Relaxed structures from a DFT study of C on Si's site next to Ge on Si's site in Si3N4 (P63/m)

They can include metastable forms and reference structures, such as a clean host or a free molecule. Learned potentials proposed many of the starting structures, and made any amorphous part.

A periodic cell (CGeN96Si70), relaxed in HSE06:
168
Lattice="0 -13.1593 0 11.3963 -6.5797 0 -3.7988 6.5797 11.6104" pbc="T T T"
N 8.619 -15.339 0.721
Si 5.384 -14.687 0.72
Si 10.018 -14.308 0.713
N 5.174 -12.967 0.712
N 1.378 -11.182 0.732
N 8.97 -11.199 0.701
Si -0.206 -10.476 0.73
Si 7.384 -10.505 0.686
N 0.012 -8.763 0.731
N 4.825 -8.75 0.726
N 7.602 -8.794 0.74
Si 1.607 -8.092 0.736
Si 9.182 -8.103 0.732
N 1.403 -6.37 0.729
N 9.001 -6.378 0.735
Si 3.594 -3.931 0.737
N 1.001 -2.154 0.74
N 3.798 -2.213 0.727
Si 2.423 -1.156 0.734
Si 6.229 -7.758 0.809
N 5.168 -4.68 0.762
N 6.531 -11.005 2.089
N 10.375 -17.545 2.177
Si 7.8 -15.848 2.17
N 6.223 -15.125 2.173
N 9.974 -13.355 2.168
N 2.406 -13.348 2.18
Si 5.144 -12.016 2.162
Si 2.211 -11.618 2.188
Si 9.793 -11.626 2.168
N 3.799 -10.93 2.208
Si 4.067 -9.213 2.197
N 2.464 -8.521 2.191
N 9.977 -8.549 2.202
Si 1.362 -5.415 2.175
Si 8.982 -5.413 2.177
Si 5.998 -5.13 2.226
N -0.012 -4.37 2.172
N 2.766 -4.402 2.18
N 7.578 -4.41 2.174
Si 0.184 -2.652 2.19
N 6.161 -6.886 2.356
N 8.614 -15.351 3.624
Si 5.387 -14.676 3.626
Si 10.009 -14.308 3.62
N 5.199 -12.949 3.627
N 1.364 -11.184 3.636
N 8.98 -11.143 3.622
Si -0.217 -10.473 3.634
Ge 7.292 -10.394 3.624
N 0.005 -8.759 3.626
N 4.983 -8.68 3.627
N 7.437 -8.561 3.627
Si 1.597 -8.082 3.626
Si 9.115 -8.038 3.631
C 6.197 -7.725 3.627
N 1.385 -6.362 3.625
N 9.043 -6.33 3.631
N 5.152 -4.604 3.625
Si 3.573 -3.897 3.625
N 3.792 -2.185 3.629
N 1.003 -2.144 3.632
Si 2.418 -1.137 3.636
N 6.161 -6.886 4.898
Si 5.998 -5.131 5.024
Si 5.144 -12.015 5.092
Si 2.21 -11.619 5.086
N 3.799 -10.931 5.054
Si 4.066 -9.213 5.057
N 2.464 -8.522 5.06
N -1.423 -6.775 5.07
Si 1.363 -5.415 5.074
Si 8.983 -5.413 5.086
Si -1.603 -5.045 5.074
N -0.011 -4.37 5.083
N 2.767 -4.402 5.069
N 7.578 -4.411 5.077
Si 0.185 -2.651 5.075
Si 7.799 -2.689 5.078
N -1.418 -1.969 5.06
N 6.223 -1.967 5.079
N 2.407 -0.189 5.094
N -1.02 2.194 5.091
N 6.53 -11.003 5.159
Si 6.229 -7.758 6.445
N 8.619 -15.342 6.526
N 5.174 -12.967 6.542
N 1.377 -11.187 6.544
N 8.97 -11.195 6.54
Si -0.206 -10.477 6.54
N 0.011 -8.764 6.52
N 4.824 -8.75 6.527
N 7.602 -8.792 6.516
Si 1.606 -8.093 6.515
Si 9.183 -8.102 6.531
Si -1.379 -7.73 6.522
N 1.402 -6.371 6.519
N 9.002 -6.377 6.529
N 5.168 -4.68 6.488
Si 3.595 -3.932 6.51
N 1.002 -2.152 6.526
N 3.799 -2.213 6.532
Si 5.384 -1.527 6.532
Si 2.424 -1.155 6.543
Si 7.383 -10.503 6.561
N 6.213 -6.803 7.917
Si 6.016 -5.082 7.948
Si 5.172 -12.015 7.992
N 3.8 -10.967 7.98
N 6.579 -11.001 8.007
Si 4.013 -9.253 7.972
N 2.431 -8.546 7.971
N -1.406 -6.788 7.981
Si 1.378 -5.429 7.973
Si -1.585 -5.063 7.986
N 0.004 -4.383 7.985
N 2.785 -4.417 7.963
N 7.6 -4.39 7.974
Si 0.214 -2.666 7.984
Si 7.812 -2.676 7.982
N -1.373 -1.969 7.982
N 6.225 -1.975 7.982
N 2.399 -0.213 8.007
Si -2.417 1.15 7.982
Si 2.211 1.512 7.997
N -1.013 2.171 7.988
Si 7.391 -10.495 9.447
N 0.003 -8.781 9.431
N 4.82 -8.751 9.421
N 7.603 -8.781 9.428
Si 1.592 -8.104 9.424
Si -1.375 -7.737 9.434
Si 6.227 -7.738 9.395
N 1.401 -6.382 9.421
N -2.42 -4.616 9.441
N 5.179 -4.63 9.402
Si 3.595 -3.922 9.409
N 1.021 -2.17 9.441
N 3.804 -2.206 9.44
Si -2.205 -1.522 9.437
Si 5.391 -1.527 9.437
N -2.391 0.202 9.434
N 5.203 0.197 9.443
Si -0.205 2.663 9.443
N -2.78 4.406 9.437
Si 2.43 -1.159 9.47
N 1.377 1.95 9.456
Si 5.179 -12.01 10.892
N 3.801 -10.968 10.886
N 6.582 -10.988 10.896
Si 4.015 -9.253 10.877
N 2.426 -8.553 10.879
N -1.403 -6.79 10.889
N 6.195 -6.792 10.857
Si 1.374 -5.435 10.872
Si -1.587 -5.065 10.893
Si 6.013 -5.068 10.862
N 0.003 -4.387 10.893
N 2.783 -4.425 10.851
N 7.601 -4.386 10.879
Si 0.215 -2.673 10.891
Si 7.809 -2.67 10.892
N -1.366 -1.964 10.89
N 6.222 -1.973 10.892
N 2.415 -0.222 10.946
Si -2.42 1.151 10.885
Si 2.216 1.498 10.911
N -1.014 2.165 10.892

A periodic cell (CGeN96Si70, charge -1, net moment 1 μB), relaxed in HSE06:
168
Lattice="0 -13.1593 0 11.3963 -6.5797 0 -3.7988 6.5797 11.6104" pbc="T T T"
N 4.901 -8.732 0.624
N 8.619 -15.31 0.737
Si 5.378 -14.681 0.728
Si 10.025 -14.302 0.737
N 5.213 -12.953 0.726
N 1.384 -11.172 0.732
N 8.958 -11.197 0.717
Si -0.211 -10.482 0.737
Si 7.381 -10.464 0.717
N 0.01 -8.764 0.741
N 7.616 -8.769 0.701
Si 1.606 -8.089 0.736
Si 9.184 -8.092 0.73
Si 6.27 -7.66 0.705
N 1.397 -6.366 0.72
N 9.046 -6.369 0.722
N 5.171 -4.531 0.677
Si 3.583 -3.89 0.709
N 0.987 -2.152 0.735
N 3.776 -2.172 0.723
Si 2.399 -1.138 0.729
N 6.254 -6.705 2.019
Si 6.014 -5.099 2.115
N 10.37 -17.561 2.18
Si 7.807 -15.819 2.184
N 6.223 -15.113 2.178
N 9.98 -13.352 2.19
N 2.386 -13.348 2.177
Si 5.188 -12.015 2.184
Si 2.227 -11.615 2.185
Si 9.785 -11.626 2.177
N 3.825 -10.978 2.213
N 6.573 -10.966 2.179
Ge 4.168 -9.156 2.221
N 9.964 -8.568 2.206
N 2.434 -8.497 2.199
Si 1.368 -5.416 2.172
Si 8.941 -5.421 2.174
N -0.017 -4.377 2.176
N 2.77 -4.399 2.159
N 7.597 -4.35 2.172
Si 0.173 -2.659 2.185
N 8.613 -15.331 3.641
Si 5.386 -14.691 3.631
Si 10.013 -14.31 3.636
N 5.213 -12.966 3.637
N 1.374 -11.179 3.631
N 8.945 -11.153 3.629
Si -0.217 -10.484 3.627
N 0.002 -8.767 3.642
Si 1.595 -8.085 3.639
Si 9.096 -8.077 3.643
N 1.386 -6.363 3.629
N 9.02 -6.363 3.628
N 5.167 -4.643 3.592
Si 3.6 -3.928 3.609
N 1 -2.156 3.621
N 3.793 -2.203 3.619
Si 2.418 -1.156 3.616
Si 7.343 -10.465 3.653
N 5.036 -8.726 3.828
N 7.467 -8.725 3.757
C 6.255 -8.027 4.078
N 6.236 -6.944 5.043
Si 6.011 -5.19 4.992
Si 5.169 -12.023 5.09
Si 2.209 -11.641 5.076
N 3.799 -10.966 5.094
N 6.575 -11.018 5.104
Si 4.047 -9.254 5.148
N 2.456 -8.538 5.084
N -1.418 -6.776 5.081
Si 1.367 -5.418 5.075
Si 8.978 -5.437 5.077
Si -1.604 -5.05 5.075
N -0.014 -4.377 5.073
N 2.777 -4.417 5.061
N 7.581 -4.429 5.072
Si 0.185 -2.659 5.064
Si 7.797 -2.71 5.078
N -1.408 -1.974 5.071
N 6.223 -1.984 5.081
N 2.401 -0.209 5.067
N -1.024 2.177 5.081
N 8.616 -15.352 6.526
N 5.195 -12.973 6.54
N 1.37 -11.193 6.524
N 8.971 -11.205 6.537
Si -0.213 -10.486 6.527
Si 7.387 -10.512 6.547
N 0.004 -8.77 6.528
Si 1.599 -8.099 6.532
Si 9.184 -8.112 6.539
Si -1.385 -7.736 6.527
N 1.402 -6.376 6.525
N 9.014 -6.387 6.533
N 5.177 -4.715 6.476
Si 3.612 -3.953 6.503
N 1.008 -2.173 6.508
N 3.805 -2.228 6.517
Si 5.388 -1.538 6.53
Si 2.427 -1.175 6.507
N 4.823 -8.778 6.603
N 7.61 -8.809 6.581
Si 6.232 -7.781 6.557
N 2.397 -0.218 7.944
Si 5.174 -12.021 7.991
N 3.794 -10.98 7.997
N 6.58 -11.008 7.997
Si 4.003 -9.266 8.027
N 2.424 -8.549 7.992
N -1.414 -6.791 7.982
N 6.213 -6.805 7.994
Si 1.383 -5.431 7.977
Si -1.585 -5.067 7.984
Si 6.012 -5.089 7.956
N 0.004 -4.393 7.973
N 2.794 -4.427 7.964
N 7.597 -4.397 7.975
Si 0.213 -2.678 7.964
Si 7.81 -2.684 7.981
N -1.368 -1.975 7.986
N 6.225 -1.985 7.981
Si -2.418 1.145 7.978
Si 2.204 1.504 7.973
N -1.022 2.175 7.976
Si 7.39 -10.492 9.442
N -0.004 -8.771 9.435
Si 1.586 -8.098 9.44
Si -1.384 -7.733 9.437
Si 6.227 -7.739 9.449
N 1.402 -6.375 9.432
N -2.419 -4.608 9.434
N 5.175 -4.625 9.411
Si 3.592 -3.917 9.418
N 1.026 -2.184 9.399
N 3.802 -2.205 9.408
Si -2.201 -1.524 9.44
Si 5.388 -1.529 9.436
Si 2.425 -1.157 9.4
N -2.387 0.201 9.432
N 5.218 0.195 9.439
N 1.37 1.972 9.412
Si -0.211 2.672 9.427
N -2.783 4.403 9.433
N 4.82 -8.753 9.461
N 7.604 -8.779 9.451
N 2.418 -0.19 10.804
Si 5.182 -12.007 10.889
N 3.806 -10.961 10.886
N 6.586 -10.983 10.891
Si 4.01 -9.249 10.908
N 2.426 -8.54 10.889
N -1.422 -6.777 10.883
N 6.2 -6.781 10.891
Si 1.384 -5.425 10.886
Si 6.002 -5.059 10.877
Si -1.586 -5.05 10.889
N 0.005 -4.384 10.883
N 2.789 -4.416 10.872
N 7.592 -4.384 10.88
Si 0.231 -2.667 10.863
Si 7.802 -2.67 10.886
N -1.36 -1.965 10.889
N 6.223 -1.973 10.886
Si -2.425 1.157 10.879
Si 2.21 1.52 10.872
N -1.033 2.186 10.872

A periodic cell (CGeN96Si70, charge -2), relaxed in HSE06:
168
Lattice="0 -13.1593 0 11.3963 -6.5797 0 -3.7988 6.5797 11.6104" pbc="T T T"
N 4.904 -8.728 0.631
N 8.619 -15.306 0.733
Si 5.377 -14.676 0.732
Si 10.029 -14.303 0.713
N 5.21 -12.948 0.729
N 1.387 -11.169 0.734
N 8.962 -11.204 0.705
Si -0.211 -10.483 0.737
Si 7.386 -10.465 0.717
N 0.012 -8.767 0.737
N 7.617 -8.771 0.694
Si 1.608 -8.092 0.738
Si 9.182 -8.093 0.738
Si 6.273 -7.657 0.715
N 1.399 -6.367 0.721
N 9.049 -6.369 0.725
N 5.171 -4.526 0.674
Si 3.584 -3.888 0.709
N 0.984 -2.15 0.739
N 3.774 -2.168 0.728
Si 2.395 -1.134 0.734
N 6.256 -6.697 2.018
Si 6.015 -5.095 2.116
N 10.369 -17.56 2.18
Si 7.809 -15.813 2.182
N 6.224 -15.103 2.178
N 9.993 -13.354 2.172
N 2.382 -13.34 2.178
Si 5.19 -12.002 2.188
Si 2.236 -11.602 2.188
Si 9.789 -11.631 2.168
N 3.83 -10.962 2.214
N 6.585 -10.97 2.181
Ge 4.186 -9.123 2.247
N 9.957 -8.57 2.215
N 2.431 -8.498 2.2
Si 1.37 -5.416 2.172
Si 8.938 -5.424 2.181
N -0.015 -4.377 2.174
N 2.769 -4.395 2.159
N 7.601 -4.343 2.171
Si 0.166 -2.657 2.189
N 8.612 -15.307 3.635
Si 5.384 -14.682 3.631
Si 10.021 -14.305 3.624
N 5.21 -12.96 3.637
N 1.372 -11.18 3.633
N 8.954 -11.172 3.624
Si -0.219 -10.485 3.628
N 0 -8.768 3.634
Si 1.593 -8.09 3.641
N 1.39 -6.364 3.63
N 9.027 -6.361 3.632
N 5.175 -4.584 3.576
Si 3.599 -3.911 3.605
N 1.002 -2.16 3.62
N 3.788 -2.188 3.619
Si 2.41 -1.149 3.616
Si 7.358 -10.461 3.661
Si 9.073 -8.083 3.66
N 7.475 -8.741 3.776
N 4.996 -8.713 3.857
C 6.25 -8.189 4.43
N 6.287 -6.81 5.006
Si 6.026 -5.128 4.976
Si 5.172 -12.02 5.095
Si 2.2 -11.648 5.081
N 3.787 -10.99 5.105
N 6.588 -11.035 5.109
N 2.427 -8.56 5.089
N -1.403 -6.78 5.078
Si 1.375 -5.418 5.075
Si 8.968 -5.432 5.079
Si -1.594 -5.056 5.071
N -0.006 -4.378 5.073
N 2.781 -4.411 5.058
N 7.601 -4.384 5.07
Si 0.188 -2.659 5.068
Si 7.806 -2.679 5.078
N -1.391 -1.964 5.078
N 6.226 -1.965 5.081
N 2.382 -0.214 5.071
N -1.024 2.182 5.081
Si 4.025 -9.273 5.157
Si 6.228 -7.883 6.344
N 8.612 -15.334 6.534
N 5.19 -12.973 6.546
N 1.361 -11.2 6.531
N 8.984 -11.228 6.537
Si -0.219 -10.488 6.53
Si 7.406 -10.515 6.549
N -0.004 -8.772 6.535
Si 1.592 -8.105 6.537
Si -1.384 -7.734 6.53
N 1.407 -6.379 6.525
N 9.038 -6.382 6.532
N 5.187 -4.671 6.466
Si 3.62 -3.945 6.501
N 1.017 -2.184 6.514
N 3.804 -2.221 6.516
Si 5.388 -1.534 6.534
Si 2.425 -1.176 6.51
N 4.764 -8.787 6.618
N 7.662 -8.832 6.635
Si 9.199 -8.111 6.55
N 6.207 -6.853 7.918
Si 6.011 -5.149 7.923
N 2.392 -0.223 7.949
Si 5.172 -12.018 7.995
N 3.786 -10.986 8.013
N 6.587 -11.019 7.998
Si 3.984 -9.264 8.036
N 2.398 -8.56 8.005
N -1.406 -6.793 7.989
Si 1.39 -5.433 7.977
Si -1.578 -5.07 7.986
N 0.011 -4.396 7.977
N 2.798 -4.429 7.959
N 7.591 -4.408 7.97
Si 0.224 -2.68 7.973
Si 7.803 -2.697 7.981
N -1.343 -1.964 7.999
N 6.228 -1.978 7.984
Si -2.423 1.14 7.976
Si 2.2 1.499 7.978
N -1.029 2.18 7.981
Si 7.391 -10.49 9.439
N -0.012 -8.772 9.449
Si 1.576 -8.099 9.449
Si -1.391 -7.736 9.441
Si 6.224 -7.739 9.386
N 1.403 -6.374 9.435
N -2.414 -4.608 9.434
N 5.18 -4.647 9.391
Si 3.606 -3.927 9.412
N 1.038 -2.194 9.409
N 3.809 -2.212 9.407
Si -2.201 -1.527 9.442
Si 5.391 -1.529 9.438
Si 2.432 -1.164 9.406
N -2.382 0.199 9.434
N 5.215 0.194 9.443
N 1.363 1.966 9.417
Si -0.216 2.67 9.43
N -2.788 4.399 9.434
N 4.815 -8.759 9.461
N 7.607 -8.783 9.46
N 2.424 -0.193 10.805
Si 5.182 -12.007 10.893
N 3.805 -10.961 10.891
N 6.589 -10.988 10.891
Si 4.011 -9.248 10.906
N 2.423 -8.538 10.894
N -1.428 -6.776 10.886
N 6.204 -6.792 10.861
Si 1.387 -5.421 10.887
Si 6.002 -5.074 10.858
Si -1.584 -5.047 10.891
N 0.007 -4.383 10.886
N 2.796 -4.419 10.869
N 7.591 -4.387 10.88
Si 0.236 -2.666 10.873
Si 7.8 -2.674 10.889
N -1.356 -1.964 10.893
N 6.224 -1.973 10.89
Si -2.427 1.154 10.879
Si 2.21 1.516 10.874
N -1.037 2.187 10.876

A periodic cell (CGeN96Si70), relaxed in DD-r2SCAN (24.8% exact exchange):
168
Lattice="0 -13.1054 0 11.3496 -6.5527 0 -3.7832 6.5527 11.5686" pbc="T T T"
N 8.58 -15.277 0.719
Si 5.359 -14.623 0.717
Si 9.973 -14.251 0.711
N 5.152 -12.91 0.71
N 8.933 -11.153 0.699
N 1.372 -11.137 0.729
Si 7.355 -10.461 0.684
Si -0.205 -10.433 0.728
N 7.569 -8.757 0.737
N 0.009 -8.726 0.728
N 4.802 -8.716 0.723
Si 1.597 -8.056 0.733
Si 9.141 -8.067 0.729
N 1.395 -6.341 0.726
N 8.962 -6.349 0.732
Si 3.579 -3.914 0.734
N 3.781 -2.202 0.724
N 0.993 -2.146 0.736
Si 2.409 -1.152 0.731
Si 6.2 -7.728 0.804
N 5.146 -4.659 0.758
N 6.505 -10.957 2.083
N 10.333 -17.472 2.169
Si 7.763 -15.781 2.163
N 6.193 -15.062 2.165
N 2.393 -13.295 2.172
N 9.931 -13.303 2.16
Si 5.124 -11.963 2.154
Si 2.201 -11.573 2.179
Si 9.752 -11.58 2.16
N 3.782 -10.885 2.199
Si 4.045 -9.174 2.188
N 2.449 -8.485 2.183
N 9.933 -8.512 2.194
Si 1.357 -5.39 2.167
Si 8.945 -5.388 2.169
Si 5.972 -5.109 2.217
N -0.014 -4.352 2.164
N 2.755 -4.381 2.172
N 7.545 -4.39 2.167
Si 0.179 -2.641 2.182
N 6.135 -6.857 2.343
N 8.575 -15.288 3.611
Si 5.362 -14.613 3.613
Si 9.964 -14.251 3.607
N 5.176 -12.893 3.614
N 1.359 -11.138 3.623
N 8.943 -11.099 3.608
Si -0.215 -10.43 3.62
Ge 7.265 -10.354 3.611
N 0.003 -8.723 3.613
N 4.956 -8.646 3.613
N 7.408 -8.53 3.614
Si 1.588 -8.046 3.613
Si 9.076 -8.003 3.618
C 6.17 -7.695 3.614
N 1.378 -6.333 3.611
N 9.002 -6.302 3.618
N 5.131 -4.586 3.612
Si 3.559 -3.881 3.612
N 3.774 -2.175 3.616
N 0.995 -2.137 3.619
Si 2.404 -1.133 3.623
N 6.135 -6.857 4.884
N 3.781 -10.886 5.036
Si 4.044 -9.175 5.039
N 2.449 -8.485 5.042
Si 5.972 -5.109 5.006
N -1.416 -1.959 5.042
Si 5.124 -11.963 5.073
Si 2.2 -11.573 5.067
N 6.504 -10.956 5.138
N -1.419 -6.749 5.052
Si 1.357 -5.39 5.056
Si 8.945 -5.388 5.067
Si -1.597 -5.027 5.056
N -0.013 -4.351 5.064
N 2.755 -4.381 5.051
N 7.545 -4.391 5.058
Si 7.763 -2.677 5.059
Si 0.18 -2.64 5.056
N 6.193 -1.957 5.06
N 2.394 -0.19 5.075
N -1.016 2.186 5.072
Si 6.2 -7.728 6.423
N 8.579 -15.279 6.502
N 5.152 -12.91 6.518
N 1.372 -11.141 6.52
N 8.933 -11.149 6.516
Si 7.354 -10.46 6.537
Si -0.205 -10.434 6.516
N 7.569 -8.755 6.492
N 0.009 -8.727 6.497
N 4.801 -8.716 6.503
Si 1.596 -8.056 6.492
Si 9.142 -8.066 6.507
Si -1.377 -7.7 6.498
N 1.394 -6.342 6.496
N 8.964 -6.348 6.505
N 5.147 -4.659 6.465
Si 3.58 -3.914 6.487
N 3.781 -2.203 6.508
N 0.994 -2.144 6.503
Si 5.359 -1.518 6.508
Si 2.41 -1.151 6.519
Si 3.992 -9.215 7.943
N 2.417 -8.51 7.943
N 6.185 -6.776 7.889
Si 1.372 -5.404 7.944
Si 5.99 -5.063 7.92
N 2.773 -4.396 7.935
N 7.567 -4.372 7.945
Si 5.151 -11.963 7.963
N 6.552 -10.954 7.977
N 3.782 -10.922 7.952
N -1.402 -6.762 7.952
Si -1.58 -5.044 7.957
N 0.002 -4.364 7.956
Si 0.208 -2.654 7.955
Si 7.775 -2.664 7.953
N -1.372 -1.959 7.953
N 6.195 -1.965 7.953
N 2.387 -0.213 7.978
Si -2.407 1.149 7.953
Si 2.201 1.504 7.968
N -1.009 2.164 7.959
Si 7.361 -10.452 9.412
N 0.001 -8.744 9.397
N 4.796 -8.716 9.387
N 7.57 -8.744 9.393
Si 1.582 -8.067 9.39
Si -1.374 -7.707 9.4
Si 6.198 -7.708 9.361
N 1.393 -6.352 9.387
N -2.41 -4.597 9.406
N 5.158 -4.61 9.368
Si 3.581 -3.905 9.375
N 1.013 -2.162 9.407
N 3.786 -2.196 9.406
Si -2.199 -1.512 9.403
Si 5.366 -1.517 9.403
Si 2.416 -1.156 9.435
N -2.383 0.204 9.399
N 5.18 0.199 9.409
N 1.371 1.942 9.421
Si -0.204 2.652 9.408
N -2.773 4.387 9.402
N 3.783 -10.923 10.847
Si 3.993 -9.214 10.837
N 2.412 -8.517 10.84
N -1.4 -6.763 10.849
N 6.168 -6.765 10.818
Si 1.369 -5.41 10.833
Si 5.987 -5.049 10.823
N 2.771 -4.404 10.813
N 7.567 -4.367 10.84
Si -2.41 1.15 10.846
Si 5.157 -11.958 10.853
N 6.555 -10.941 10.856
Si -1.581 -5.045 10.853
N 0.001 -4.368 10.853
Si 0.21 -2.661 10.851
Si 7.772 -2.658 10.852
N -1.365 -1.955 10.851
N 6.193 -1.963 10.852
N 2.403 -0.223 10.906
Si 2.206 1.491 10.871
N -1.01 2.159 10.852

A periodic cell (CGeN96Si70, charge -1, net moment 1 μB), relaxed in DD-r2SCAN (24.8% exact exchange):
168
Lattice="0 -13.1054 0 11.3496 -6.5527 0 -3.7832 6.5527 11.5686" pbc="T T T"
N 4.881 -8.698 0.627
N 8.585 -15.248 0.736
Si 5.358 -14.617 0.728
Si 9.986 -14.245 0.737
N 5.194 -12.897 0.726
N 8.927 -11.152 0.717
N 1.384 -11.126 0.732
Si -0.204 -10.438 0.737
Si 7.356 -10.421 0.717
N 0.013 -8.727 0.741
N 7.588 -8.733 0.699
Si 1.602 -8.052 0.735
Si 9.148 -8.055 0.729
Si 6.244 -7.631 0.704
N 1.394 -6.336 0.72
N 9.012 -6.339 0.722
N 5.155 -4.51 0.677
Si 3.574 -3.873 0.708
N 3.764 -2.161 0.722
N 0.985 -2.143 0.735
Si 2.39 -1.134 0.729
N 6.232 -6.673 2.005
Si 5.994 -5.076 2.11
N 10.334 -17.487 2.175
Si 7.776 -15.752 2.178
N 6.198 -15.049 2.172
N 2.379 -13.294 2.171
N 9.942 -13.299 2.185
Si 5.172 -11.962 2.178
Si 2.222 -11.569 2.179
Si 9.749 -11.58 2.172
N 3.812 -10.931 2.207
N 6.551 -10.919 2.173
Ge 4.149 -9.118 2.215
N 2.427 -8.46 2.193
N 9.925 -8.53 2.199
Si 1.368 -5.39 2.166
Si 8.909 -5.395 2.169
N -0.014 -4.358 2.171
N 2.763 -4.378 2.154
N 7.57 -4.33 2.167
Si 0.173 -2.646 2.179
N 8.579 -15.268 3.631
Si 5.366 -14.627 3.62
Si 9.974 -14.253 3.625
N 5.194 -12.909 3.626
N 1.374 -11.133 3.62
N 8.913 -11.108 3.618
Si -0.211 -10.441 3.616
Si 7.319 -10.422 3.641
N 0.006 -8.73 3.631
Si 1.591 -8.048 3.629
Si 9.061 -8.041 3.631
N 1.383 -6.334 3.618
N 8.984 -6.334 3.617
N 5.151 -4.623 3.583
Si 3.59 -3.91 3.598
N 3.781 -2.193 3.608
N 0.997 -2.148 3.61
Si 2.409 -1.152 3.605
N 7.444 -8.691 3.742
N 5.007 -8.687 3.809
C 6.23 -7.985 4.053
N 6.211 -6.915 5.032
Si 5.989 -5.168 4.978
N 2.77 -4.396 5.045
Si 0.184 -2.647 5.048
Si 5.153 -11.97 5.074
Si 2.204 -11.594 5.06
N 6.553 -10.97 5.088
N 3.787 -10.92 5.078
Si 4.029 -9.213 5.129
N 2.446 -8.501 5.069
N -1.409 -6.75 5.066
Si 1.366 -5.393 5.059
Si 8.946 -5.412 5.061
Si -1.593 -5.031 5.059
N -0.011 -4.358 5.057
N 7.552 -4.41 5.056
Si 7.765 -2.697 5.062
N -1.401 -1.963 5.055
N 6.198 -1.974 5.065
N 2.394 -0.209 5.051
N -1.015 2.17 5.065
N 8.581 -15.289 6.505
N 5.177 -12.917 6.519
N 8.939 -11.159 6.516
N 1.37 -11.147 6.503
Si 7.362 -10.468 6.526
Si -0.206 -10.442 6.506
N 0.007 -8.733 6.507
Si 1.594 -8.062 6.511
Si 9.148 -8.075 6.517
Si -1.378 -7.706 6.506
Si 6.208 -7.749 6.539
N 8.979 -6.357 6.511
N 1.399 -6.346 6.504
N 5.16 -4.693 6.457
Si 3.601 -3.934 6.483
N 1.005 -2.165 6.487
N 3.792 -2.217 6.495
Si 5.368 -1.528 6.509
Si 2.418 -1.171 6.486
N 7.581 -8.771 6.559
N 4.805 -8.743 6.579
Si 5.99 -5.068 7.93
N 0.006 -4.374 7.947
N 2.786 -4.405 7.938
N 7.569 -4.378 7.948
Si 0.212 -2.665 7.938
N 2.389 -0.218 7.918
Si 2.198 1.497 7.947
N -1.013 2.169 7.95
Si 5.157 -11.969 7.965
N 6.558 -10.96 7.97
N 3.782 -10.934 7.97
Si 3.987 -9.227 7.999
N 2.415 -8.512 7.965
N -1.406 -6.765 7.956
N 6.19 -6.777 7.969
Si 1.382 -5.406 7.951
Si -1.576 -5.047 7.957
Si 7.778 -2.672 7.955
N -1.362 -1.965 7.959
N 6.2 -1.974 7.955
Si -2.403 1.144 7.951
Si 7.365 -10.448 9.41
N -0.001 -8.734 9.403
N 4.801 -8.717 9.428
N 7.576 -8.742 9.419
Si 1.582 -8.061 9.408
Si -1.377 -7.702 9.405
Si 6.202 -7.708 9.418
N 1.399 -6.345 9.4
N -2.404 -4.589 9.402
N 5.159 -4.606 9.38
Si 3.583 -3.9 9.387
N 1.022 -2.176 9.368
N 3.789 -2.194 9.376
Si -2.19 -1.513 9.408
Si 5.368 -1.519 9.404
Si 2.415 -1.153 9.369
N -2.374 0.204 9.4
N 5.199 0.198 9.407
N 1.369 1.964 9.381
Si -0.205 2.662 9.395
N -2.771 4.385 9.402
N 3.794 -10.915 10.848
N -1.413 -6.75 10.846
Si 1.383 -5.399 10.849
Si 5.981 -5.04 10.841
N 0.008 -4.365 10.846
N 2.782 -4.395 10.836
N 7.564 -4.364 10.843
Si 0.231 -2.654 10.827
Si 7.77 -2.658 10.849
N 6.199 -1.963 10.848
N 2.409 -0.191 10.766
Si -2.41 1.156 10.842
Si 2.204 1.512 10.835
N -1.024 2.18 10.835
Si 5.166 -11.954 10.852
N 6.564 -10.935 10.854
Si 3.994 -9.21 10.87
N 2.417 -8.502 10.852
N 6.178 -6.754 10.855
Si -1.575 -5.031 10.852
N -1.354 -1.954 10.852
